First-principles data

* α-aluminum oxide (R-3c), vanadium substitutional on Al, growth conditions chosen to minimise the dopant's formation energy, chemical potentials of -1.56 eV (V) and -3.16 eV (Al) referenced to the elements: r²SCAN with HSE06 band edges (remark: not checked against measurements) formation energy with Fermi level at valence band top (charge +2) -4.43 eV, formation energy with Fermi level at valence band top (charge +1) -2.51 eV, formation energy with Fermi level at valence band top (charge 0) 0.55 eV, formation energy with Fermi level at valence band top (charge -1) 5.76 eV, formation energy with Fermi level in mid gap 0.55 eV
* zinc-blende GaAs (F-43m), Er on Ga's site, in the growth that favours it most, with chemical potentials relative to the elements of -3.52 eV for Er and -0.9 eV for Ga: r²SCAN with HSE06 band edges (remark: the guest's 4f shell is frozen; not checked against measurements) formation energy with Fermi level at valence band top (charge +2) 2.76 eV, formation energy with Fermi level at valence band top (charge 0) 2.24 eV, formation energy with Fermi level in mid gap 2.24 eV
* β-Ga2O3 (C2/m), interstitial Ar, in the growth that favours it most, with chemical potentials relative to the elements of 0 eV for Ar: r²SCAN with HSE06 band edges (remark: a lower state may be missing; not checked against measurements) formation energy with Fermi level at valence band top (charge +1) 5.45 eV, formation energy with Fermi level at valence band top (charge 0) 6.66 eV, formation energy with Fermi level in mid gap 6.66 eV
* 3C-SiC (F-43m), interstitial Mn, in the growth that favours it most, with chemical potentials relative to the elements of -0.39 eV for Mn: r²SCAN with HSE06 band edges (remark: a lower state may be missing; not checked against measurements) formation energy with Fermi level at valence band top (charge +2) 2.52 eV, formation energy with Fermi level at valence band top (charge +1) 3.87 eV, formation energy with Fermi level in mid gap 4.75 eV
* 2H-molybdenum disulphide (P6_3/mmc), H substitutional on S (HS), growth conditions chosen to minimise the dopant's formation energy, chemical potentials of -0.71 eV (H) and -1.49 eV (S) referenced to the elements: r²SCAN+rVV10 with HSE06 band edges (remark: not checked against measurements) formation energy with Fermi level at valence band top (charge +1) 1.65 eV, formation energy with Fermi level at valence band top (charge 0) 1.94 eV, formation energy with Fermi level at valence band top (charge -1) 2.79 eV, formation energy with Fermi level in mid gap 1.94 eV
* zinc-blende InP (F-43m), Ru on In's site, in the growth that favours it most, with chemical potentials relative to the elements of -0.78 eV for Ru and -0.05 eV for In: r²SCAN+rVV10 with HSE06 band edges (remark: not checked against measurements) formation energy with Fermi level at valence band top (charge +1) 1.77 eV, formation energy with Fermi level at valence band top (charge 0) 2.66 eV, formation energy with Fermi level at valence band top (charge -1) 4.07 eV, formation energy with Fermi level in mid gap 2.48 eV
* B3 aluminium phosphide, Be substitutional on Al (BeAl), growth conditions chosen to minimise the dopant's formation energy, chemical potentials of -0.23 eV (Be) and -1.01 eV (Al) referenced to the elements: r²SCAN with HSE06 band edges (remark: not checked against measurements) formation energy with Fermi level at valence band top (charge +1) 1.76 eV, formation energy with Fermi level at valence band top (charge -1) 1.64 eV, formation energy with Fermi level in mid gap 0.50 eV
* m-hafnia, Si substitutional on O (SiO), Wyckoff position 4e, coordinated by 3 Hf and 1 O at 2.19 Å on average, chemical potentials chosen to minimize the formation energy, μ_Si = 0 eV and μ_O = -4.85 eV referenced to the elements: r²SCAN with HSE06 band edges (remark: not checked against measurements) formation energy with Fermi level at valence band top (charge +3) -5.62 eV, formation energy with Fermi level at valence band top (charge +2) -2.83 eV, formation energy with Fermi level at valence band top (charge +1) 1.52 eV, formation energy with Fermi level at valence band top (charge 0) 5.56 eV, formation energy with Fermi level at valence band top (charge -1) 10.22 eV, formation energy with Fermi level at valence band top (charge -2) 14.87 eV
* ZrO2 (zirconium dioxide) (P4_2/nmc), Ag substitutional on Zr (AgZr), growth conditions chosen to minimise the dopant's formation energy, chemical potentials of 0 eV (Ag) and -8.96 eV (Zr) referenced to the elements: r²SCAN with HSE06 band edges (remark: not checked against measurements) formation energy with Fermi level at valence band top (charge +1) 2.85 eV, formation energy with Fermi level at valence band top (charge 0) 4.29 eV, formation energy with Fermi level at valence band top (charge -1) 5.85 eV, formation energy with Fermi level at valence band top (charge -2) 7.85 eV, formation energy with Fermi level at valence band top (charge -3) 10.49 eV, formation energy with Fermi level in mid gap 1.93 eV
* Ta3N5 (tantalum(V) nitride) (Cmcm), Si substitutional on N (SiN), occupying 8f with 4 Ta neighbours averaging 2.12 Å, Si at -1.62 eV and N at -1.02 eV relative to the elemental phases: r²SCAN with HSE06 band edges (remark: an unsure finite-size correction; not checked against measurements) formation energy with Fermi level at valence band top (charge +6) -5.77 eV
* zinc-blende aluminum arsenide (F-43m), Si in an interstitial position (Si_i), growth conditions chosen to minimise the dopant's formation energy, Si chemical potential 0 eV referenced to the element: r²SCAN with HSE06 band edges (remark: a lower state may be missing; not checked against measurements) formation energy with Fermi level at valence band top (charge +2) 1.83 eV, formation energy with Fermi level at valence band top (charge +1) 3.08 eV, formation energy with Fermi level at valence band top (charge 0) 4.42 eV, formation energy with Fermi level at valence band top (charge -1) 6.40 eV, formation energy with Fermi level at valence band top (charge -2) 8.50 eV, formation energy with Fermi level in mid gap 3.92 eV
* LiNbO3-type lithium tantalate, Y substitutional on Ta (YTa), growth conditions chosen to minimise the dopant's formation energy, chemical potentials of -8.48 eV (Y) and -8.51 eV (Ta) referenced to the elements: r²SCAN with HSE06 band edges + a polaron self-interaction correction (remark: not checked against measurements) formation energy with Fermi level at valence band top (charge -1) 5.61 eV